Calculated properties

crystal & system & method & remark & minimum bond distance r_min(Ga–O) [angstrom] & longest Ga–O bond [angstrom] & substrate–adsorbate bond distance d(Ga–Cl) [angstrom] \\
\hline
amorphous InGaZnO4 with 6.9 OH per nm² & surface Ga atom (bonded to 4 O, and to Cl of the adsorbate; 2.0 Å below the adsorbate-free surface's top heavy atom) beside intact adsorbed AlCl3, coverage 0.86 per nm² & r²SCAN+rVV10 & one small patch, and a learned potential made the glass; the surface is metastable, as it has a lower form; a bond of the surface opens & 1.84 & 2.11 & 2.58 \\